Computed values

crystal & symmetry & system & theory & cleavage energy E$_{cl}$ [J m-2] \\
\hline
bismuth telluride & #166 & 2D slab, 1-layer & PET-OMAD-S+D3(BJ) (machine-learned potential) & 0.71 \\